DFT results

Crystal & System & Method & Remark & Result \\
\hline
gas-phase protolytic ligand exchange between IrCl(CO)$_{3}$ and HN(CH$_{3}$)$_{2}$ forming Ir(N(CH$_{3}$)$_{2}$)(CO)$_{3}$ and HCl & - & r²SCAN-D4//ωB97X-D3(BJ) & the same calculation in ωB97M-V missed its lab check on transition metals' reaction enthalpies & enthalpy of reaction at 298 K 75.4 kJ/mol \\
amorphous oxide with a metal composition of In:Ga:Zn = 2:1:2 & O atom (bonded to 1 In, 1 Ga and 1 Zn; 3.14 Å from the defect) at interstitial H (charge -1; as H on metal; nearest metals In at 1.8 Å, In at 2.2 Å, Ga at 2.7 Å, Zn at 2.8 Å and Ga at 2.9 Å) & r2SCAN meta-GGA & such values missed their lab check; a learned potential made the glass; usually not the lowest form at this charge & C_Q(¹⁷O) 4.16 MHz; asymmetry parameter η of the electric field gradient tensor 0.51 \\